r2SCAN+D3(BJ)-ATM predicts that Y₅As (#166) has an atomic volume of 31.5 A^3/atom.
MS-B86bl gives TiW2Al2 (P4/mbm) an atomic volume of 15.4 A^3/atom.